DFT results

At the HSE06 level, the neutral Rb vacancy (V<sub>Rb</sub>) in ordered Rb<sub>0.5</sub>K<sub>0.5</sub>CdAs (space group P-3m1) (24-atom supercell) shows a calculated maximum bandgap in the neighbourhood of the Fermi energy of 0.521 eV and a calculated energy separation between the highest filled and lowest empty states of 0.000 eV.